Computed values

According to r²SCAN, Ge in an interstitial position (Ge_i) in Si (net magnetization 0 μB (q = +2), 1 μB (q = +1)) (remark: one charge is never the lowest (negative U); such values missed their lab check) has a reorganization energy in charge state +2, from the optimized geometry of charge state +1 of 0.18 eV, a S (q = +2, from the q = +1 geometry) of 13, an effective mode energy in charge state +2, one-dimensional +2/+1 configuration coordinate of 14 meV, an effective mode energy in charge state +1, one-dimensional +2/+1 configuration coordinate of 10 meV and an emission linewidth at 0 K for hole capture by the +1 charge state of 0.14 eV.